When the reaction AlHI2* → AlHI* + I* on Mo(110) is calculated with harmonic transition-state theory on rev-vdW-DF2 (remark: this method missed its lab check on barriers), the log10 of the reaction probability per collision from the gas (300 °C) is 0.0.

We ran harmonic transition-state theory on r2SCAN+rVV10//rev-vdW-DF2 on the reaction Ru(C6H6)(chd)* → Ru(cyclo[CCHCHCHCHCH])(chd)* + H* on Ru(0001) precovered with 3.8 CO per nm² (1.59 nm² cell, chd: 1,3-cyclohexadiene) (remark: the same calculation in rev-vdW-DF2 missed its lab check on clean surfaces' barriers; any barrier to entering the layer is left out) and found that its log10 of the reaction probability per collision from the gas (300 °C, if the layer doesn't block it) is 0.0.